Simulation summary

r2SCAN ΔSCF on r2SCAN+rVV10 geometries predicts that an F atom (bonded to Xe) of intact adsorbed XeF2 on bare monoclinic HfO2(001) (coverage 0.95 per nm²) (remark: its lab check passed, but had no case like this; the surface is metastable, as it has a lower form; at best metastable, as a reacted form is lower; less sure, as electrons probably drifted into a level that the hole pulls down) has a core-level F 1s binding energy (from the vacuum level of the adsorbate-free surface, calibrated to one measured line) of 690.55 eV.
r2SCAN on r2SCAN+rVV10 geometries predicts that a C atom (in C2H8NSi; bonded to 3 H and C) of the adsorbed product of the step O-SiH2(NEt2)* → O-SiH2(NHEt)* + CH2=CH2 (earlier: SiH2(NEt2)2 binds at O-H and loses NEt2 as HNEt2) on amorphous SiO₂ bearing 4.1 OH groups per square nanometer (coverage 0.69 × 10¹⁴ cm⁻²) (remark: one small patch, and a learned potential made the glass; the surface is metastable, as it has a lower form; the product may have lower forms) has a Bader charge of C (ground state) of 0.02 e, a Bader charge of C (with the core hole, counting its charge) of -1.12 e and an adsorbate's gain of Bader electrons with the core hole (which overstates the charge transfer) of 0.07.
RPBE//rev-vdW-DF2 predicts that the reaction (CH3)3CNH2* → CH3C(CH2)(CH3)NH2* + H* on Mo(110) precovered with 1.8 CH2CHCHCH2 per nm² (1.12 nm² cell) (remark: the layer has a lower arrangement that the search missed; any barrier to entering the layer is left out) has an energy of the transition state relative to the gas-phase reactant of 0.93 eV.
rev-vdW-DF2 predicts that the band of the bend of IrH bonded to 9 Ir (2 modes per cell) at the reacting site after the step OH* → O* + H* (earlier: OH is adsorbed alone) on bare Ir(111) (1.0 nm² cell) (remark: not checked against measurements; the product may have lower forms) has an infrared intensity (per cell, field normal to the surface) of 0.0 km/mol.